formula & symmetry & theory & E$_{form}$ [eV atom⁻¹] \\
\hline
Sr$_2$AlBiO$_6$ & I4/m & r²SCAN & -2.52 \\
Zr$_2$Sn & I4/mcm & MS0 & -0.56 \\